Simulation summary

r²SCAN ΔSCF on r²SCAN+rVV10 geometries run on O(2×2)/Ru(0001) surface with hcp-site O at 1/4 ML coverage, surface Ru atom (bonded to O and 9 Ru, and to O of the adsorbate; 1.1 Å below the adsorbate-free surface's top heavy atom; one of 2 alike) beside intact adsorbed butanal, adsorbed at an areal density of 0.99/nm² (remark: its lab check passed, but had no case like this) finished: core-level Ru 3d5/2 binding energy (from the Fermi level, calibrated to one measured line) = 280.24 eV, core-level Ru 3d5/2 binding-energy shift (relative to the substrate's own line) = 0.25 eV, initial-state part of the Ru 3d5/2 shift (relative to the substrate's own line) = 0.28 eV, final-state (screening) part of the Ru 3d5/2 shift (relative to the substrate's own line) = -0.03 eV
PBEsol ΔSCF on r²SCAN+rVV10 geometries run on clean RuAl(110), Mo atom (bonded to 2 O and 2 Cl, and to 2 Ru and Al of the surface) of intact adsorbed MoO2Cl2, adsorbed at an areal density of 1.00/nm² (remark: not checked against measurements; partly dissociated, with a bond stretched by over 18%; at best metastable, as a reacted form is lower; less sure for a transition metal in a compound) finished: core-level Mo 3d5/2 binding-energy shift (relative to Mo bonded to 2 O and 2 Cl in gaseous MoO2Cl2, after adding the adsorbate-free surface's work function) = -5.06 eV
r2SCAN run on low-density amorphous InGaZnO4 (5.24 g/cm³), In atom (with a share of the trapped electrons; neighbours O at 2.15, 2.23 and 2.40 Å; nearest metal Zn at 2.63 Å; 3.1 Å from the defect) at interstitial H (charge -1; as a hydroxyl; nearest metals Zn at 2.4 Å, Zn at 2.5 Å, Zn at 2.6 Å, In at 3.1 Å and Ga at 3.3 Å) (remark: not checked against measurements; a learned potential made the glass; metals trap two of the electrons, and in HSE06 such forms are almost never as stable as charge +1; includes a lasting rearrangement of the glass; without the cell's charged background, about 0.2 eV higher per unit of positive charge; with the core hole its sign may differ) finished: initial-state In 1s binding-energy shift (relative to its element's mean in the defect-free film) = 0.41 eV, initial-state In 1s binding-energy shift (relative to the same atom without the defect) = 0.60 eV
PBE0-D3(BJ) run on gaseous AlCl2(NHiPr) finished: dipole moment = 2.46 D, HOMO energy = -7.29 eV, computed HOMO-LUMO gap = 6.40 eV, zero-point energy = 300.1 kJ/mol, standard entropy at 298 K = 410 J/(mol K), harmonic wavenumber of the strongest infrared band = 611 cm-1
r²SCAN-D4 on a saddle from the learned potential OrbMol-v2 run on homogeneous gas-phase silylation step NbBr5 + Si2H6 → Nb(SiH3)Br4 + SiH3Br (remark: not checked against measurements; DFT didn't confirm this saddle) finished: transition-state electronic energy relative to the separated reactants (singlet path) = 107.4 kJ/mol
HSE06 (partly with r²SCAN force constants) + T-matrix and Boltzmann transport run on zinc-blende GaP (space group F-43m), Si on P's site, charge -1, no free-carrier scattering, 1e20 defects/cm³ (remark: the same calculation in r2SCAN missed its lab check on dopants that give free carriers; the defect's scattering is probably a little low) finished: reduction of the lattice thermal conductivity at 300 K = 15 %, added thermal resistivity at 300 K = 1.5 m K/kW
HSE06 run on N DB with three Ga back bonds near the Al2SiO5/(0001) GaN interface, in the GaN, 1.3 Å away from interface 2 with Al2SiO5, nitrogen face (000-1) (remark: one site in one model; this method failed its lab check on Si and SiC) finished: transition level above valence band of GaN (0/-1) = 1.34 eV
r²SCAN ΔSCF run on amorphous In-Ga oxide (In:Ga = 1:1), In atom (with a share of the trapped electrons; neighbours O at 2.24, 2.30, 2.51 and 2.54 Å; nearest metal Ga at 3.23 Å; 3.88 Å from the defect) at interstitial H (charge -1; as a hydroxyl; nearest metals Ga at 2.4 Å, In at 2.6 Å, In at 2.7 Å, Ga at 2.8 Å and Ga at 2.9 Å) (remark: not checked against measurements; a learned potential made the glass; the structure isn't a minimum in HSE06; metals trap two of the electrons, and in HSE06 such forms are almost never as stable as charge +1; includes a lasting rearrangement of the glass; without the cell's charged background, about 0.2 eV higher per unit of positive charge) finished: core-level In 3d binding-energy shift (relative to its element's mean in the defect-free film) = -0.23 eV
PBEsol run on cubic gallium(III) antimonide, Te atom occupying a Sb lattice site (Te_Sb), q = +1 finished: distance from Te to Ga (the 4 nearest Ga) = 2.75 Å
PBEsol on HSE06 geometries run on amorphous Al2O3 on amorphous SiO2, O vacancy with added H (charge -1; 1.2 Å into the amorphous Al2O3 from the interface; nearest its centre are H at 0.0 Å, Al at 1.6 Å and Al at 1.7 Å) in a stack (remark: atoms' shifts narrowly missed their lab check; one small model of the interface; atoms move off their sites) finished: initial-state O 1s binding-energy shift caused by the defect (one atom 2.7 Å from the defect's centre, the lower in value of 2 sorts there) = -0.66 eV, initial-state O 1s binding-energy shift caused by the defect (one atom 2.7 Å from the defect's centre, the higher in value of 2 sorts there) = -0.57 eV, initial-state O 1s binding-energy shift caused by the defect (one atom 2.9 Å from the defect's centre, the lower in value of 2 sorts there) = -0.49 eV, initial-state O 1s binding-energy shift caused by the defect (one atom 2.9 Å from the defect's centre, the higher in value of 2 sorts there) = -0.37 eV, initial-state Si 2p binding-energy shift caused by the defect (one atom 3.1 Å from the defect's centre) = -1.18 eV, initial-state O 1s binding-energy shift caused by the defect (one atom 3.1 Å from the defect's centre) = -0.58 eV
LC-ωPBE-D3(BJ)/SMD//B3LYP-D4 run on aqueous cleavage of the Si-F bond of Si(OSiH3)(OH)2-F (a cluster model of fluorinated SiO2) by OH⁻, extra explicit waters: 3, etchant: 1 M, mechanism: associative (remark: this method missed its lab check) finished: Gibbs energy of the reactant complex relative to the separated reactants (25 °C) = -19.5 kJ/mol, Gibbs energy of the first transition state relative to the separated reactants (Si-O forms and 2 H transfers, 25 °C) = 30.7 kJ/mol, Gibbs energy of the intermediate relative to the separated reactants (adduct, 25 °C) = -21.4 kJ/mol, Gibbs energy of the second transition state relative to the separated reactants (Si-F breaks, 25 °C) = -10.7 kJ/mol, Gibbs energy of the product complex relative to the separated reactants (25 °C) = -39.7 kJ/mol
a collision-limit estimate on ωB97M-V//PBE0-D3(BJ) run on gas-phase reaction TiCp2Me2 → TiCp2Me + Me (remark: not checked against measurements) finished: log10 of an upper bound on the high-pressure rate constant in s⁻¹ (200 °C) = 1.1, log10 of an upper bound on the high-pressure rate constant in s⁻¹ (300 °C) = 4.2, log10 of an upper bound on the high-pressure rate constant in s⁻¹ (400 °C) = 6.3
r2SCAN run on Si solute at the Rh(111)∥bcc-Ta(110) CSL interface, substituting on the most compressed Rh site, one solute atom per 0.75 nm², matched at 6:5 surface cells, rotated by 19.5°, Ta strained by -0.4% and -2.4% (remark: not checked against measurements; an idealized interface, with no sites tried inside the Ta) finished: segregation energy from a substitutional site in bulk Rh (negative if bound) = 0.06 eV
CCSD(T)//ωB97X-D3(BJ) run on dissociative electron ionisation of an isolated SnH2Br2 molecule giving neutral SnH2Br, Br⁺ and 2 outgoing electrons (remark: not checked against measurements) finished: thermochemical threshold energy at 0 K = 14.99 eV
ωB97M-V//ωB97X-D3(BJ) run on gaseous Ru(C4H6)(CO)⁺, cation of: (butadiene)(carbonyl)ruthenium finished: ground-state spin multiplicity = 2
optB88-vdW//rev-vdW-DF2 run on reaction 3 Rh(acac)(CO)2(g) + 4 SiH4(g) → Rh3Si4(s) + 3 CH3CCH(g) + 3 CH2CO(g) + 6 CO(g) + 13/2 H2(g) + 3 H2O(g), acac: acetylacetonate (remark: this method missed its lab check, putting depositions too far uphill) finished: electronic reaction energy = 8.36 eV, reaction free energy with each gas at 1 bar (200 °C) = -2.49 eV, reaction free energy with each gas at 1 bar (300 °C) = -4.54 eV, reaction free energy with each gas at 1 bar (400 °C) = -6.59 eV